First-principles data

Q: What does r²SCAN give for intermetallic Mg3Ni2 (space group Cmmm, #65)?
A: The ρ_calc is 3.92 g cm⁻³, the E_compound − E_competing phases is 112 meV per atom, the atomisation energy per atom is 2.91 eV atom⁻¹ and the DOS at the Fermi level is 0.52 per eV per atom.

Task: estimate the r2SCAN+rVV10 result for CsSiCl2F3 (space group R3).
Answer: ρ_calc 2.92 g cm⁻³, E_compound − E_competing phases 39 meV per atom and atomisation energy per atom 4.28 eV atom⁻¹

Task: estimate the r²SCAN result for the tin vanadium oxide Sn5V6O24 (space group P1, #1).
Answer: ρ_calc 3.70 g cm⁻³, E_compound − E_competing phases 65 meV per atom and atomisation energy per atom 5.37 eV atom⁻¹

Q: What does r²SCAN give for Si3N4 (space group C2/m)?
A: The ρ_calc is 2.98 g cm⁻³, the E_compound − E_competing phases is 134 meV per atom and the atomisation energy per atom is 5.89 eV atom⁻¹.
In experiments on Si3N4 (hexagonal), the cohesive energy is 5.93 eV per atom (atomization energy from thermochemical data at 298 K). In experiments on Si3N4 (phase not stated), the density is 3.184 g/cm³.

Q: What does r2SCAN+rVV10 give for As20OsRe8Si (space group C2/m, #12)?
A: The ρ_calc is 10.59 g cm⁻³, the E_compound − E_competing phases is 46 meV per atom, the atomisation energy per atom is 4.68 eV atom⁻¹ and the DOS at the Fermi level is 0.20 per eV per atom.

Q: What does r²SCAN give for the lithium uranium antimonide Li3U3Sb4 (space group I-43d, #220)?
A: The ρ_calc is 8.45 g cm⁻³, the E_compound − E_competing phases is 222 meV per atom and the atomisation energy per atom is 3.65 eV atom⁻¹.

Task: estimate the r²SCAN result for the sodium scandium fluoride Na3ScF6 (space group P2_1/c, #14).
Answer: ρ_calc 2.96 g cm⁻³, E_compound − E_competing phases -19 meV per atom and atomisation energy per atom 4.77 eV atom⁻¹
Experiment gives Na3ScF6 (P21/c) a density of 2.87 g/cm³ (β, X-ray density, X-ray diffraction).

Task: estimate the r²SCAN result for the hafnium gallium lead boride Hf3GaPbB3 (space group P321, #150).
Answer: ρ_calc 11.69 g cm⁻³, E_compound − E_competing phases 70 meV per atom, atomisation energy per atom 6.12 eV atom⁻¹ and DOS at the Fermi level 0.22 per eV per atom

Task: estimate the PBEsol result for the iridium germanide IrGe (space group Pnma, #62).
Answer: ρ_calc 14.26 g cm⁻³, E_compound − E_competing phases -5 meV per atom and DOS at the Fermi level 0.56 per eV per atom

Task: estimate the r²SCAN result for the indium molybdenum oxide In6MoO12 (space group R-3, #148).
Answer: ρ_calc 6.94 g cm⁻³, E_compound − E_competing phases 31 meV per atom and atomisation energy per atom 4.71 eV atom⁻¹

Task: estimate the r²SCAN result for Cd2InGaGe2N6 (space group P1).
Answer: ρ_calc 6.71 g cm⁻³ and atomisation energy per atom 3.84 eV atom⁻¹

Task: estimate the r²SCAN result for the samarium magnesium hafnium oxide Sm2MgHfO6 (space group P2_1/c, #14).
Answer: ρ_calc 7.96 g cm⁻³ and E_compound − E_competing phases 3 meV per atom

Task: estimate the r²SCAN result for GeHfNdO8Ta (space group C2, #5).
Answer: ρ_calc 8.32 g cm⁻³ and E_compound − E_competing phases 53 meV per atom

Q: What does r²SCAN give for intermetallic Ta2W3Zn (space group P4/nmm, #129)?
A: The ρ_calc is 16.50 g cm⁻³, the atomisation energy per atom is 6.86 eV atom⁻¹ and the DOS at the Fermi level is 0.589 per eV per atom.

Q: What does r2SCAN+rVV10 give for the niobium mercury gallium carbide Nb6Hg2Ga2C3 (space group P-3m1, #164)?
A: The ρ_calc is 9.49 g cm⁻³, the E_compound − E_competing phases is 18 meV per atom, the atomisation energy per atom is 6.00 eV atom⁻¹ and the DOS at the Fermi level is 0.37 per eV per atom.

Q: What does r²SCAN give for Sm3TaN4 (space group C2/c)?
A: The ρ_calc is 10.05 g cm⁻³ and the DOS at the Fermi level is 0.215 per eV per atom.